crystal  space group  theory  σ_abs/V for a small spherical nanoparticle in water at λ = 400–700 nm [μm²/μm³]  σ_abs/V for a small spherical nanoparticle in water at λ = 700–1350 nm [μm²/μm³]
Li3Ga2  #166  DFT (r2SCAN)  9.6  12
Y3Ag5Zn6  #71  DFT (r2SCAN)  25  3.6
MnCoNiSi  #216  DFT (r2SCAN)  12  12
Ni2AuSn  #59  DFT (r2SCAN)  18  8.5